{"compound": "ZrHf2Pb2O8", "space_group": "C2/m", "system": "at 5 GPa", "method": "DFT (LDA)", "calculated smallest direct gap [eV]": 3.262}
{"compound": "C2ClNO", "space_group": "P-1", "system": "at 0.5 GPa", "method": "PBEsol+D3", "calculated smallest direct gap [eV]": 3.342}